formula & space group & case & theory & result \\
\hline
TaIBr3(001) surface & No. 12 & against: TiO2 & r2SCAN+rVV10 & semilocal ionization energy 6.13 eV; EA (semi-local DFT) 4.97 eV \\
half-Heusler HfRhAs & - & - & r2SCAN & mean atomic volume 18 Å³/atom \\
RhPO4 & Imma & - & TASK & theoretical TASK band gap indirectness (E_dir − E_g) 0.03 eV \\
Li12Ni9Al26Si & No. 164 & H_i & BEEF-vdW & binding energy of a single interstitial H atom -0.89 eV; partial atomic volume of a single added H atom 3.5 Å^3; change in total magnetic moment of the cell on adding one H atom 0.00 Bohr magnetons \\